First-principles data

compound  space group  case  theory  result
yttrium tritelluride  Cmcm, orthorhombic  start: r²SCAN  G₀W₀@r²SCAN  lifetime of electrons at 2 eV by G0W0 17.9 fs; inelastic mean free path of electrons at 2 eV by G0W0 11.4 nm; lifetime of holes at 2 eV by G0W0 7.8 fs; inelastic mean free path of holes at 2 eV by G0W0 3.2 nm; inelastic mean free path of electrons at 5 eV by G0W0 2.0 nm
CaHf₃N₄  Pm3̄m, cubic  -  G₀W₀@r²SCAN  lifetime of electrons at 2 eV by G0W0 7.2 fs; inelastic mean free path of electrons at 2 eV by G0W0 6.1 nm; inelastic mean free path of electrons at 5 eV by G0W0 1.5 nm; lifetime of holes at 2 eV by G0W0 7.8 fs; inelastic mean free path of holes at 2 eV by G0W0 5.4 nm